When V3In (P4/mmm) is calculated with HISS, the wavenumber of the lowest-lying optical phonon at the Brillouin zone centre (negative if imaginary) is 126.7 cm-1. We ran MACE-MPA-0 (machine-learned potential) on tetragonal AlAuO2 (I-42d) and found that its wavenumber of the lowest-lying optical phonon at the Brillouin zone centre (negative if imaginary) is -116.4 cm-1. When TiRuO3 (R3c) is calculated with MACE-MPA-0 (machine-learned potential), the wavenumber of the lowest-lying optical phonon at the Brillouin zone centre (negative if imaginary) is -97.56 cm-1. We ran PET-MAD-S 1.6 (machine-learned potential) on monoclinic Ru2As3Bi (Pm) and found that its wavenumber of the lowest-lying optical phonon at the Brillouin zone centre (negative if imaginary) is 83.91 cm-1.